Compound; System; Method; Remark; Nearest-neighbor Ag–Si distance (4 Si atoms) [Å]
Si; Ag(Si) center, charge state +1; DFT (PBEsol); rough, as its electronic state depends on the k-points; 2.45